With r²SCAN with HSE06 band edges, we obtain for TaPd2 on Ge(111) (remark: this method failed its lab check) a Φ_Bn of 0.62 eV and a Φ_Bp of 0.03 eV.
With r²SCAN+rVV10 with HSE06 band edges, we obtain for cubic NdSe(100)/cubic Rb₂O(100) (remark: this method failed a lab check: a barrier's change between two metals on one substrate; 4f levels left out) a Φ_Bn of 2.07 eV and a Φ_Bp of 0.67 eV.
Calculations on C2/m NbAs2(001) on P-43n Ag3PO4(110) with r²SCAN+rVV10 with HSE06 band edges (remark: this method failed a lab check: a barrier's change between two metals on one substrate) yield a Φ_Bn of 0.23 eV and a Φ_Bp of 1.53 eV.
Calculations on the ZrPd₃/Ge(111) contact with r²SCAN with HSE06 band edges (remark: this method failed its lab check) yield a Φ_Bn of 0.69 eV and a Φ_Bp of -0.04 eV.
Calculations on β′-TaRu(110)/trigonal Pd₃P₂S₈(0001) with r²SCAN+rVV10 with HSE06 band edges (remark: this method failed a lab check: a barrier's change between two metals on one substrate) yield a Φ_Bn of 1.06 eV and a Φ_Bp of 1.46 eV.
Calculations on the Hf/β-Ga₂O₃(100) contact with r²SCAN with HSE06 band edges (remark: this method failed its lab check) yield a Φ_Bn of 0.43 eV and a Φ_Bp of 3.75 eV.
With r²SCAN+rVV10 with HSE06 band edges, we obtain for P-6m2 WN(0001) on Pca21 ZrO2(210) (remark: this method failed a lab check: a barrier's change between two metals on one substrate) a Φ_Bn of 1.71 eV and a Φ_Bp of 3.79 eV.
Calculations on the YS/AlGaN₂(0001̄) contact with r²SCAN with HSE06 band edges (remark: this method failed its lab check) yield a Φ_Bn of 1.06 eV and a Φ_Bp of 3.13 eV.
Calculations on tetragonal CuAl₂(101)/tetragonal Cu₂HgGeS₄(110) with r²SCAN+rVV10 with HSE06 band edges (remark: this method failed a lab check: a barrier's change between two metals on one substrate) yield a Φ_Bn of 0.32 eV and a Φ_Bp of 0.76 eV.
With r²SCAN with hybrid band edges, we obtain for the interface between amorphous Mg₂Nb₂O₇ and 4H-SiC (remark: a learned potential made the glass; this method failed a lab check: barrier for electrons) a conduction-band offset ΔE_c (insulator minus the semiconductor) of -0.038 eV.